With PBEsol, we obtain for C substituting for Si at the Σ9 (221)[1-10] symmetric tilt grain boundary in fluorite CoSi2 (one solute atom per 1.27 nm²) (remark: not checked against measurements) a Rice-Wang change in the work of separation per solute atom (negative if embrittling) (solute left where the cleavage finds it) of 0.25 eV. Calculations on interstitial O at the coincidence interface of Al3Sc(111) with Si-terminated 3C-SiC(111) (one solute atom per 1.16 nm², matched at 4:13 surface cells, rotated by 13.9°, SiC strained by 4.1% and 4.1%) with PBEsol (remark: the same calculation in r2SCAN missed its lab check; an idealized interface, with no sites tried inside the SiC; the conductor would break within itself first; includes a transfer of charge that parted faces wouldn't have) yield a Rice-Wang change in the work of separation per solute atom (negative if embrittling) (solute on the SiC fracture surface) of 0.47 eV. Calculations on interfacial N at coincident Ru(0001)/low-quartz SiO2(0001) (O-terminated) (one solute atom per 0.82 nm², matched at 13:4 surface cells, rotated by 13.9°, SiO2 strained by -0.9% and -0.9%) with RPBE (remark: the same calculation in r2SCAN missed its lab check; an idealized interface, with no sites tried inside the SiO2; the fracture surfaces are metastable; the bare oxygen-rich face may have a lower form) yield a Rice-Wang change in the work of separation per solute atom (negative if embrittling) (solute on the Ru fracture surface) of -1.21 eV. With PBEsol, we obtain for Al substituting for Si at the coincidence interface of Si-terminated CoSi2(111) with Si-terminated 3C-SiC(111) (one solute atom per 1.10 nm², matched at 9:13 surface cells, rotated by 13.9°, SiC strained by 1.5% and 1.5%) (remark: the same calculation in r2SCAN missed its lab check; an idealized interface, with no sites tried inside the SiC) a Rice-Wang change in the work of separation per solute atom (negative if embrittling) (solute on the CoSi2 fracture surface) of 0.25 eV. With r²SCAN, we obtain for Re at the Σ9 (114)[1-10] symmetric tilt grain boundary in bcc Mo (one solute atom per 0.84 nm²) (remark: only its sign was checked against measurements) a Rice-Wang change in the work of separation per solute atom (negative if embrittling) (solute left where the cleavage finds it) of 0.72 eV and a change in the work of separation per area (solute left where the cleavage finds it) of 0.14 J/m². Calculations on F at the Ru(0001)/TiN(111) coincidence interface with Ti-terminated TiN (one solute atom per 1.01 nm², matched at 16:13 surface cells, rotated by 13.9°, TiN strained by 0.3% and 0.3%) with r²SCAN (remark: this method missed its lab check; an idealized interface, with no sites tried inside the TiN; the conductor would break within itself first) yield a Rice-Wang change in the work of separation per solute atom (negative if embrittling) (solute on the Ru fracture surface) of -1.48 eV and a change in the work of separation per area (solute on the Ru fracture surface) of -0.23 J/m². With PBEsol, we obtain for W at the coincidence interface of Mo(110) with Ti(0001) (one solute atom per 1.05 nm², matched at 15:14 surface cells, rotated by 0.4°, Ti strained by 1.4% and -0.6%) (remark: the same calculation in r2SCAN missed its lab check; an idealized interface, with no sites tried inside the Ti; the partner has distorted; a lower, rearranged form isn't counted) a Rice-Wang change in the work of separation per solute atom (negative if embrittling) (solute on the Mo fracture surface) of 0.78 eV. With r²SCAN, we obtain for interstitial B at the coincidence interface of Si-terminated NiSi2(111) with Ti-terminated TiN(111) (one solute atom per 0.88 nm², matched at 7:12 surface cells, rotated by 10.9°, TiN strained by -2.8% and -2.8%) (remark: this method missed its lab check; an idealized interface, with no sites tried inside the TiN; the conductor would break within itself first; a host atom has crossed to the other face) a Rice-Wang change in the work of separation per solute atom (negative if embrittling) (solute on the TiN fracture surface) of -0.46 eV and a change in the work of separation per area (solute on the TiN fracture surface) of -0.08 J/m². With PBEsol, we obtain for Cl in place of Al at the Σ = 7 (321) symmetric tilt grain boundary (tilt axis [-111]) in CsCl-type NiAl (one solute atom per 0.92 nm²) (remark: not checked against measurements) a Rice-Wang change in the work of separation per solute atom (negative if embrittling) (solute at its most stable site on either fracture surface) of -3.08 eV. With RPBE, we obtain for Se solute at the Σ5(210)[001] STGB in fcc Cu (one solute atom per 0.86 nm²) (remark: only its sign in r2SCAN was checked against measurements) a Rice-Wang change in the work of separation per solute atom (negative if embrittling) (solute at its most stable site on either fracture surface) of -1.60 eV. Calculations on Si at the Mo(110)/β-Si3N4(0001) coincidence interface (one solute atom per 1.05 nm², matched at 15:2 surface cells, rotated by 19.5°, Si3N4 strained by 3.6% and 1.5%) with PBEsol (remark: the same calculation in r2SCAN missed its lab check; an idealized interface, with no sites tried inside the Si3N4; the fracture surfaces are metastable; includes a transfer of charge that parted faces wouldn't have) yield a Rice-Wang change in the work of separation per solute atom (negative if embrittling) (solute on the Si3N4 fracture surface) of -0.04 eV. Calculations on carbon at the coincidence-lattice interface of molybdenum (110) with the aluminum-terminated (0001) face of α-phase Al2O3 (one solute atom per 0.77 nm², matched at 11:4 surface cells, rotated by 7.1°, Al2O3 strained by 2.4% and -3.9%) with r²SCAN (remark: this method missed its lab check; an idealized interface, with no sites tried inside the Al2O3; the cell's two interfaces act on each other across the thin layer) yield a Rice-Wang change in the work of separation per solute atom (negative if embrittling) (solute on the Mo fracture surface) of 0.21 eV and a change in the work of separation per area (solute on the Mo fracture surface) of 0.04 J/m². Calculations on P at the [1-210](20-21) STGB in hcp Ru (tilt axis [1-210], boundary plane (20-21)) (one solute atom per 0.72 nm²) with r²SCAN (remark: only its sign was checked against measurements; the host has moments that may be an artifact) yield a Rice-Wang change in the work of separation per solute atom (negative if embrittling) (solute at its most stable site on either fracture surface) of -1.84 eV and a change in the work of separation per area (solute at its most stable site on either fracture surface) of -0.41 J/m². With PBEsol, we obtain for S substituting for Si at the (131) twin boundary in C54 TiSi2 (one solute atom per 0.73 nm², with a the shortest axis and c the longest) (remark: not checked against measurements) a Rice-Wang change in the work of separation per solute atom (negative if embrittling) (solute left where the cleavage finds it) of -0.97 eV. With RPBE, we obtain for Co at the Cu(111)/3C-SiC(111) coincidence interface with Si-terminated SiC (one solute atom per 0.72 nm², matched at 13:9 surface cells, rotated by 13.9°, SiC strained by -1.4% and -1.4%) (remark: the same calculation in r2SCAN missed its lab check; an idealized interface, with no sites tried inside the SiC; the conductor would break within itself first; includes a transfer of charge that parted faces wouldn't have) a Rice-Wang change in the work of separation per solute atom (negative if embrittling) (solute on the SiC fracture surface) of -0.02 eV. Calculations on Ti substituting for Al at the Σ5 (210)[001] symmetric tilt grain boundary in L12 Al3Sc (one solute atom per 1.12 nm²) with PBEsol (remark: not checked against measurements) yield a Rice-Wang change in the work of separation per solute atom (negative if embrittling) (solute at its most stable site on either fracture surface) of 0.22 eV. With RPBE, we obtain for S substituting for Al at the coincidence interface of RuAl(110) with Ti(0001) (one solute atom per 1.26 nm², matched at 10:18 surface cells, rotated by 5.3°, Ti strained by -2.2% and -4.2%) (remark: the same calculation in r2SCAN missed its lab check; an idealized interface, with no sites tried inside the Ti; the conductor would break within itself first) a Rice-Wang change in the work of separation per solute atom (negative if embrittling) (solute on the Ti fracture surface) of -1.33 eV. With PBEsol, we obtain for interstitial F at the Σ7 (321)[-111] symmetric tilt grain boundary in CsCl-type RuAl (one solute atom per 1.00 nm²) (remark: not checked against measurements) a Rice-Wang change in the work of separation per solute atom (negative if embrittling) (solute left where the cleavage finds it) of -2.39 eV. Calculations on interfacial C at coincident Mo(110)/TiN(001) (one solute atom per 0.84 nm², matched at 12:10 surface cells, rotated by 26.2°, TiN strained by -1.9% and -4.1%) with r²SCAN (remark: this method missed its lab check; an idealized interface, with no sites tried inside the TiN; the fracture surfaces are metastable) yield a Rice-Wang change in the work of separation per solute atom (negative if embrittling) (solute on the Mo fracture surface) of 0.37 eV and a change in the work of separation per area (solute on the Mo fracture surface) of 0.07 J/m². Calculations on In at the Cu(111)/Ru(0001) coincidence interface (one solute atom per 0.72 nm², matched at 13:12 surface cells, rotated by 16.1°, Ru strained by -2.7% and -2.7%) with r²SCAN (remark: this method missed its lab check; an idealized interface, with no sites tried inside the Ru; the conductor would break within itself first) yield a Rice-Wang change in the work of separation per solute atom (negative if embrittling) (solute on the Ru fracture surface) of -0.78 eV and a change in the work of separation per area (solute on the Ru fracture surface) of -0.17 J/m². With PBEsol, we obtain for interstitial N at the coincidence interface of B20 CoSi(001) with Ti(0001) (one solute atom per 1.15 nm², matched at 6:15 surface cells, rotated by 0°, Ti strained by 3.4% and -0.5%) (remark: the same calculation in r2SCAN missed its lab check; an idealized interface, with no sites tried inside the Ti; the partner has distorted; the interface was relaxed in a higher electronic state; the conductor would break within itself first) a Rice-Wang change in the work of separation per solute atom (negative if embrittling) (solute on the CoSi fracture surface) of 2.81 eV. With RPBE, we obtain for Co at the bcc Nb Σ5 (310)[001] symmetric tilt GB (one solute atom per 0.86 nm²) (remark: only its sign in r2SCAN was checked against measurements; the two sides sheared, so it depends on the coverage) a Rice-Wang change in the work of separation per solute atom (negative if embrittling) (solute left where the cleavage finds it) of 0.82 eV. Calculations on Mg at the coincidence interface of Cu(111) with bcc Ta(110) (one solute atom per 0.78 nm², matched at 14:10 surface cells, rotated by 10.2°, Ta strained by 3.1% and -2.7%) with r²SCAN (remark: this method missed its lab check; an idealized interface, with no sites tried inside the Ta; the conductor would break within itself first) yield a Rice-Wang change in the work of separation per solute atom (negative if embrittling) (solute on the Cu fracture surface) of -0.42 eV and a change in the work of separation per area (solute on the Cu fracture surface) of -0.09 J/m². With PBEsol, we obtain for S substituting for Al at the coincidence interface of Al-terminated θ-CuAl2(001) with Ti(0001) (one solute atom per 1.08 nm², matched at 3:15 surface cells, rotated by 15°, Ti strained by 0.1% and -3.6%) (remark: the same calculation in r2SCAN missed its lab check; an idealized interface, with no sites tried inside the Ti; the partner has distorted; a lower, rearranged form isn't counted; the interface was relaxed in a higher electronic state; the conductor would break within itself first) a Rice-Wang change in the work of separation per solute atom (negative if embrittling) (solute on the CuAl2 fracture surface) of 0.27 eV. Calculations on fcc Rh Σ9 (114)[1-10] symmetrical tilt grain boundary with F impurity (one solute atom per 1.23 nm²) with r²SCAN (remark: only its sign was checked against measurements; the host has moments that may be an artifact; the fracture surfaces are metastable) yield a Rice-Wang change in the work of separation per solute atom (negative if embrittling) (solute left where the cleavage finds it) of -2.95 eV and a change in the work of separation per area (solute left where the cleavage finds it) of -0.39 J/m². With r²SCAN, we obtain for Pd at the coincidence interface of Cu(111) with O-terminated α-quartz SiO2(0001) (one solute atom per 0.66 nm², matched at 4:1 surface cells, rotated by 0°, SiO2 strained by 2.8% and 2.8%) (remark: this method missed its lab check; an idealized interface, with no sites tried inside the SiO2; the fracture surfaces are metastable; the conductor would break within itself first; the bare oxygen-rich face may have a lower form) a Rice-Wang change in the work of separation per solute atom (negative if embrittling) (solute on the Cu fracture surface) of -0.23 eV and a change in the work of separation per area (solute on the Cu fracture surface) of -0.06 J/m². Calculations on θ-CuAl2 (101)[010] symmetric tilt grain boundary containing interstitial H (one solute atom per 0.92 nm²) with PBEsol (remark: not checked against measurements; a lower structure of the clean boundary exists) yield a Rice-Wang change in the work of separation per solute atom (negative if embrittling) (solute left where the cleavage finds it) of -0.15 eV. With PBEsol, we obtain for Mn at the Cu(111)/Al-terminated wurtzite AlN(0001) coincidence interface (one solute atom per 0.72 nm², matched at 13:9 surface cells, rotated by 13.9°, AlN strained by -2.2% and -2.2%) (remark: the same calculation in r2SCAN missed its lab check; an idealized interface, with no sites tried inside the AlN; the host has moments that may be an artifact; the conductor would break within itself first; includes a transfer of charge that parted faces wouldn't have) a Rice-Wang change in the work of separation per solute atom (negative if embrittling) (solute on the AlN fracture surface) of 0.64 eV. With RPBE, we obtain for Pd at the Cu(111)/TiN(111) coincidence interface with N-terminated TiN (one solute atom per 0.66 nm², matched at 4:3 surface cells, rotated by 30°, TiN strained by -2.4% and -2.4%) (remark: the same calculation in r2SCAN missed its lab check; an idealized interface, with no sites tried inside the TiN) a Rice-Wang change in the work of separation per solute atom (negative if embrittling) (solute on the TiN fracture surface) of 1.44 eV. With PBEsol, we obtain for B substituting for Si at the coincidence interface of C54 TiSi2(001) with Si-terminated 3C-SiC(111) (one solute atom per 0.59 nm², matched at 3:7 surface cells, rotated by 10.7°, SiC strained by 1.6% and 1%, with a the shortest axis and c the longest) (remark: the same calculation in r2SCAN missed its lab check; an idealized interface, with no sites tried inside the SiC) a Rice-Wang change in the work of separation per solute atom (negative if embrittling) (solute on the TiSi2 fracture surface) of -0.78 eV. With RPBE, we obtain for Ti at the Rh(111)/TiN(111) coincidence interface with N-terminated TiN (one solute atom per 1.00 nm², matched at 16:13 surface cells, rotated by 13.9°, TiN strained by -0.4% and -0.4%) (remark: the same calculation in r2SCAN missed its lab check; an idealized interface, with no sites tried inside the TiN) a Rice-Wang change in the work of separation per solute atom (negative if embrittling) (solute on the TiN fracture surface) of 0.07 eV. Calculations on Ta in fcc Ir at the Σ = 11 symmetric tilt boundary, GB plane (113), rotation axis [1-10] (one solute atom per 0.86 nm²) with RPBE (remark: only its sign in r2SCAN was checked against measurements) yield a Rice-Wang change in the work of separation per solute atom (negative if embrittling) (solute left where the cleavage finds it) of 0.74 eV.